First-principles data

1. RbLuS2 (R-3m): an optimally tuned hybrid (PBE-based) SR exact-exchange weight from optimal tuning 31.8 %, position variance ⟨r²⟩ − ⟨r⟩² of the tuning Wannier function 2.30 Å²